Computed values

crystal; space group; method; formation energy per atom [eV/atom]
CuRhF6; R-3; r²SCAN; -1.78